Calculated properties

Calculations on the reaction O-H* + Ru(EtCp)2 → O-Ru(EtCp)* + EtCpH (Ru(EtCp)2 = bis(ethylcyclopentadienyl)ruthenium) at a full inhibitor layer of octylphosphonic acid (bound by OctPO3H2 + OH* → PC8H18O3* + H2O; 0.7 per nm²) on SiOCH, modeled as methylated amorphous SiO$_{2}$ with 2.8 Si-CH$_{3}$ and 1.4 OH per nm² (1.45 nm² cell, gas at 10 Pa) with transition-state theory on r2SCAN+rVV10 (remark: not checked against measurements; one patch of a glass that a learned potential made; the slab may have a lower form; with estimated vibrations) yield a log10 of the net rate per site in s⁻¹, ignoring competing reactions (150 °C) of -23.2, a log10 of the net rate per site in s⁻¹, ignoring competing reactions (250 °C) of -17.9 and a log10 of the net rate per site in s⁻¹, ignoring competing reactions (350 °C) of -14.4.

Calculations on the reaction N-H* + Hf(NMe2)4 → N-Hf(NMe2)3* + HNMe2 (Hf(NMe2)4 = tetrakis(dimethylamido)hafnium) on a-Si$_{3}$N$_{4}$ surface bearing 4.3 NH$_{2}$ groups and 4.3 NH groups per nm² (1.16 nm² cell, gas at 10 Pa) with transition-state theory on r2SCAN+rVV10 (remark: this method missed its lab check on sticking probabilities; crowded by its periodic images; includes a surface proton's move; its edge-sharing tetrahedra may be unusually reactive; one patch of a glass that a learned potential made; the adsorbed molecule has a nearly broken bond; the slab has a lower form) yield a log10 of the net rate per site in s⁻¹, ignoring competing reactions (150 °C) of 3.3, a log10 of the net rate per site in s⁻¹, ignoring competing reactions (250 °C) of 1.8, a log10 of the net rate per site in s⁻¹, ignoring competing reactions (350 °C) of 0.5 and a log10 of the net rate per site in s⁻¹, ignoring competing reactions (450 °C) of -0.4.